DFT results

Q: What does r2SCAN+rVV10 give for 3-hexyne adsorbed on amorphous SiO2 with 4.1 OH per nm² (molecularly adsorbed at 0.69 per nm²) (remark: one small patch, and a learned potential made the glass; the surface is metastable, as it has a lower form)?
A: The closest nonbonded contact between adsorbate C and surface H is 2.14 Å.

Task: estimate the r2SCAN+rVV10 result for CH4/Si(100)-(2×1)-H (one H bonded to each dimer atom) (molecularly adsorbed at 0.85 per nm²).
Answer: closest nonbonded contact between adsorbate C and surface H 3.02 Å and maximum adsorption-induced C–H bond length change 0.002 Å

Q: What does r2SCAN+rVV10 give for imidazole adsorbed on β-Si3N4(0001) with 6.0 F and 6.0 NH per nm² (molecularly adsorbed at 0.67 per nm²)?
A: The closest nonbonded contact between adsorbate C and surface H is 2.47 Å.

Q: What does r2SCAN+rVV10 give for 3-hexyne adsorbed on 4H-SiC(0001), with one OH on each top Si atom (molecularly adsorbed at 1.02 per nm²) (remark: an idealized termination)?
A: The closest nonbonded contact between adsorbate C and surface H is 2.46 Å.

Q: What does r2SCAN+rVV10 give for CH4 adsorbed on Ge(100)-(2×1) with one OH and one H per dimer, all OH on the same side of the row (molecularly adsorbed at 0.78 per nm²)?
A: The closest nonbonded contact between adsorbate C and surface H is 2.40 Å and the maximum adsorption-induced C–H bond length change is 0.003 Å.

Task: estimate the r2SCAN+rVV10 result for CH4 on the (100)-(2×1) face of diamond with one H per dimer atom (molecularly adsorbed at 0.99 per nm²).
Answer: closest nonbonded contact between adsorbate C and surface H 2.84 Å and maximum adsorption-induced C–H bond length change 0.002 Å

Q: What does r2SCAN+rVV10 give for MeCpH adsorbed on hydroxylated α-Al2O3(0001), with 15.3 bridging OH per nm² (coverage 0.73 per nm², intact)?
A: The closest nonbonded contact between adsorbate C and surface H is 2.26 Å.